Simulation summary

At the r²SCAN level, monoclinic Ca8Mg2Pd (No. 12) shows a stiffness matrix element C44 of 9.2 GPa, a stiffness matrix element C55 of 10.0 GPa, a stiffness matrix element C66 of 12.1 GPa, a stiffness matrix element C15 of -2.6 GPa, a stiffness matrix element C25 of 4.9 GPa and a stiffness matrix element C35 of -3.8 GPa.
According to r²SCAN, Ca2IrPtGe4 (Amm2) has a stiffness matrix element C44 of 26.7 GPa, a stiffness matrix element C55 of 27.2 GPa and a stiffness matrix element C66 of 65.9 GPa.
According to r²SCAN, monoclinic Y2MoCoSi2C (No. 8) has a stiffness matrix element C46 of 0.9 GPa.
At the r²SCAN level, cubic RbZn13 (No. 226) shows a stiffness matrix element C11 of 168 GPa, a stiffness matrix element C12 of 28.8 GPa and a stiffness matrix element C44 of 55.4 GPa.
According to r²SCAN+U, monoclinic BaNi3FeO8 (No. 12) has a stiffness matrix element C46 of -5.0 GPa.
According to r²SCAN, tetragonal BaLaAu (No. 107) has a stiffness matrix element C11 of 57.5 GPa, a stiffness matrix element C12 of 24.6 GPa, a stiffness matrix element C13 of 18.9 GPa, a stiffness matrix element C33 of 41.4 GPa, a stiffness matrix element C44 of 9.2 GPa and a stiffness matrix element C66 of 15.4 GPa.
According to r²SCAN, orthorhombic AgAu2Zn3 (No. 65) has a stiffness matrix element C11 of 181 GPa, a stiffness matrix element C12 of 73.4 GPa, a stiffness matrix element C13 of 121 GPa, a stiffness matrix element C22 of 170 GPa, a stiffness matrix element C23 of 120 GPa and a stiffness matrix element C33 of 128 GPa.
At the r²SCAN level, monoclinic Cr2SbS2 (No. 11) shows a stiffness matrix element C46 of 6.4 GPa.
At the r²SCAN level, triclinic Co2RhSe4 (No. 2) shows a stiffness matrix element C44 of 66.7 GPa, a stiffness matrix element C55 of 53.4 GPa, a stiffness matrix element C66 of 55.0 GPa, a stiffness matrix element C14 of -6.0 GPa, a stiffness matrix element C15 of 19.0 GPa and a stiffness matrix element C16 of 0.2 GPa.
At the r²SCAN level, trigonal Rb2SeF6 (No. 164) shows a stiffness matrix element C11 of 53.6 GPa, a stiffness matrix element C12 of 20.5 GPa, a stiffness matrix element C13 of 17.4 GPa, a stiffness matrix element C33 of 40.9 GPa, a stiffness matrix element C44 of 13.9 GPa and a stiffness matrix element C14 of -2.9 GPa.
According to r²SCAN, Sr8Mn2FeN8 (C2/m) has a stiffness matrix element C46 of 3.1 GPa.
At the r²SCAN level, cubic WRh7 (No. 225) shows a stiffness matrix element C11 of 468 GPa, a stiffness matrix element C12 of 210 GPa and a stiffness matrix element C44 of 208 GPa.